r2SCAN run on LaCu9Ag2 (R-3m) finished: V/N = 14 Å³ per atom
r²SCAN+rVV10 run on Cs2HfSe3 (Cmcm) finished: V/N = 36 Å³ per atom
r2SCAN run on Ag1 Bi2 Ir1 O8 (#65) finished: V/N = 13 Å³ per atom
r2SCAN run on Fe1 Ir1 (#62) finished: V/N = 13 Å³ per atom
r2SCAN run on LaCu5P3 (Cmcm) finished: V/N = 15 Å³ per atom
r2SCAN run on NiRhPdSn (I-4m2) finished: V/N = 15 Å³ per atom
r2SCAN run on Ca5 Pu1 S6 (#12) finished: V/N = 23 Å³ per atom
r²SCAN+rVV10 run on Cu1 Fr5 Sb2 (#166) finished: V/N = 45 Å³ per atom